Computed values

compound  symmetry  system  functional  E_strain at tensile strain ε = 1% [meV/atom]  E_strain at tensile strain ε = 2.5% [meV/atom]  E_strain at tensile strain ε = 5% [meV/atom]  E_strain at tensile strain ε = 7.5% [meV/atom]  E_strain at tensile strain ε = 10% [meV/atom]  E_strain at tensile strain ε = 12.5% [meV/atom]
Mo  Im-3m  in tension along [210], other stresses relaxed  r2SCAN  1.6  9.7  37.5  80.3  134.7  195.4